Computed values

Substitutional cerium on the zirconium site (CeZr) in ferroelectric orthorhombic zirconium oxide was studied in r²SCAN (remark: this charge state isn't settled), where its net atomic charge of Ce from Bader analysis, defect charge state -3 equals 2.05 e.

Within r²SCAN, substitutional cerium on the lanthanum site (CeLa) in hexagonal lanthanum(III) oxide (P-3m1, no. 164) (remark: may be far off, from a poor partition) is found to have a net atomic charge of Ce from Bader analysis, defect charge state +1 of 2.35 e and a net atomic charge of Ce from Bader analysis, defect charge state 0 of 2.07 e.

Ce on W's site in 2H-WS2 (P63/mmc) was studied in r2SCAN+rVV10, where its net atomic charge of Ce from Bader analysis, defect charge state -1 equals 1.61 e and its net atomic charge of Ce from Bader analysis, defect charge state -2 equals 1.57 e.

Within r²SCAN, substitutional cerium on the zirconium site (CeZr) in ordered Hf₀.₅Zr₀.₅O₂ (P2₁, no. 4) (alloy with an ordered atomic arrangement) (remark: this charge state isn't settled) is found to have a net atomic charge of Ce from Bader analysis, defect charge state +2 of 2.41 e.